DFT results

zinc hexathiohypodiphosphate (space group C2/m, monoclinic) by r²SCAN+rVV10 => average Bader volume per Zn atom 11.2 Å^3, average Bader volume per P atom 10.7 Å^3, average Bader volume per S atom 25.7 Å^3
Ga₁₁LaSr₂O₂₀ (space group Cm, monoclinic) by r²SCAN+SOC => magnitude of the valence-band spin splitting 0.00 meV, SOC-induced conduction-band spin splitting 0.00 meV
ZnRb₂O₂ (space group P2₁/c, monoclinic) by r²SCAN+SOC => r2SCAN Eg w/ SOC 1.97 eV
Zn₄IrSc (space group F4̄3m, cubic) by DFT-r2SCAN => shortest Zn–Zn distance 2.46 Å, nearest-neighbour Ir–Zn distance 2.89 Å, nearest-neighbour Sc–Zn distance 2.90 Å
PuPtAcO₆ (space group P3̄1c, trigonal) by DFT-r2SCAN => CBM effective mass 28.00 m0
PdRhSr₆ (space group Amm2, orthorhombic) by r²SCAN+rVV10 => R(450 nm) 49 %, R(550 nm) 53 %, R(633 nm) 54 %, R(650 nm) 55 %
RbGaSe₂O₇ (space group R3̄m, rhombohedral) by DFT-r2SCAN => energy separation between the two highest valence bands 0.01 eV
Na3HfV2S6 (space group C2/m) by r²SCAN+SOC => anisotropy constant K 0.080 MJ/m³, E_MAE 0.056 meV per magnetic atom
Ga₇In₃ (space group C2/m, monoclinic) by DFT-r2SCAN => abs. cross section per particle volume (small sphere in water, 400–700 nm) 3.6 μm²/μm³, abs. cross section per particle volume (small sphere in water, 700–1350 nm) 0.93 μm²/μm³
La₃Si₂O (space group C2/c, monoclinic) by DFT-r2SCAN => mean Bader charge on lanthanum atoms 1.49 e, mean Bader charge on silicon atoms -1.54 e, mean Bader charge on oxygen atoms -1.37 e
LiMg2In3 (space group Cmmm) by DFT-r2SCAN => ε″ (interband, 0.5 eV) 52, ε″ (interband, 0.75 eV) 19, ε″ (interband, 1 eV) 13, ε″ (interband, 1.25 eV) 26, ε″ (interband, 1.5 eV) 22, ε″ (interband, 2 eV) 17
Sn₆Mn₆Dy (space group P6/mmm, hexagonal) by DFT-r2SCAN => Sn 5p PDOS per atom integrated over occupied states 3.0, occupied Sn 5p band center relative to the Fermi level -3.24 eV
ZnPtCa (space group Pnma, orthorhombic) by DFT-r2SCAN => R(450 nm) 53 %, R(550 nm) 56 %, R(633 nm) 53 %, R(650 nm) 52 %
Ca2MgO3 (space group P-3m1) by DFT-r2SCAN => average Bader volume per Ca atom 11.1 Å^3, average Bader volume per Mg atom 5.1 Å^3, average Bader volume per O atom 15.4 Å^3
Mn7Si3O14 (space group P21) by r²SCAN+U shifted to the HSE06 gap => refractive index extrapolated to infinite wavelength 1.93, optical dielectric constant 3.72, real part of the complex refractive index at 589 nm 2.08, long-wavelength birefringence 0.047, birefringence at a wavelength of 589 nm 0.121, energy at which direct absorption first reaches 1 per micrometre 2.35 eV
Ca3CuGa3Ge2 (space group P-62m) by DFT-r2SCAN => Re(ε) at 633 nm 8.4, absorptive part ε2 of the complex permittivity for 633 nm light 39